Computed values

DFT (r2SCAN) run on orthorhombic GaCsRbF5 [Pmmm] finished: static permittivity = 5.6
DFT (r2SCAN) run on cubic Ac4Se3SCl4 [P-43m] finished: static permittivity = 12.3